Calculated properties

Compound & Symmetry & Case & Theory & Remark & ⁹¹Zr isotropic hyperfine coupling constant [MHz] \\
\hline
baddeleyite (O$_2$Zr) & - & La at the Zr position, charge +2, spin 3/2, about C1 symmetry, nucleus: Zr with 7 O at 2.03 to 2.33 Å, 9.43 Å from the atom with the most spin & PBEsol on HSE06 geometries & a lower, rearranged state exists; the isotropic part is numerically unsure by about 3 MHz; the isotropic part lacks core polarization & -1.70 \\
HfZrO4 & Pc & W on Hf's site next to interstitial H, polar orthorhombic phase, Hf and Zr in alternate (001) planes, charge +1, spin 1, about C1 symmetry, nucleus: Zr with 7 O at 2.03 to 2.27 Å, 3.37 Å from the atom with the most spin & HSE & hardly checked against measurements for such a metal; the isotropic part is numerically unsure by about 3 MHz; the isotropic part lacks core polarization & -7.60 \\
zircon (O$_4$SiZr) & - & defect pair of Y at the Zr position and a vacancy on the O sublattice, charge 0, spin 1/2, about Cs symmetry, nucleus: Zr with 8 O at 2.11 to 2.28 Å, 3.66 Å from the atom with the most spin & DD-PBE0 on HSE06 geometries & this charge is never the stable one; the isotropic part is numerically unsure by about 3 MHz; the isotropic part lacks core polarization & -15.8 \\
alpha-quartz O$_2$Si & - & defect pair of S at the O position and Zr at the Si position, charge +3, spin 1/2, about C1 symmetry, nucleus: Zr with 6 O at 1.88 to 2.63 Å, part of the defect, 3.82 Å from the atom with the most spin & PBEsol on HSE06 geometries & the isotropic part is numerically unsure by about 3 MHz; the isotropic part lacks core polarization & 0.76 \\
wurtzite AlN & P63mc & Zr on Al's site next to a vacancy of Al, charge -1, spin 1/2, about C1 symmetry, nucleus: Zr with 5 N at 1.93 to 2.52 Å, part of the defect, 4.27 Å from the atom with the most spin & DD-PBE0 on HSE06 geometries & the isotropic part is numerically unsure by about 3 MHz; the isotropic part lacks core polarization & 0.16 \\